1. AlGa3P2Sb2 (Cmm2), neutral missing Al atom, vs. pure elements, 32 atoms/cell: mBEEF (remark: doubtful: it includes the strain energy of another functional's geometry) formation energy 3.10 eV